GFN1-xTB (tight binding) predicts that wurtzite SiGe ((0001) in-plane biaxial strain of +1.2%) has a theoretical E_gap of 0.43 eV. In experiments on Si0.5Ge0.5 (alloy, amorphous), the optical gap is 1.43 eV (film, hydrogenated a-Si,Ge:H, about 50 at.% Ge, magnetron sputtered, Tauc plot).